First-principles data

Cu2FeS3 in Imm2, No. 44, (010) slab, slab: large by r2SCAN → adsorption energy of COOH by r2SCAN -0.78 eV, adsorption energy of HCOO by r2SCAN -1.12 eV, adsorption energy of COOH less that of HCOO by r2SCAN 0.34 eV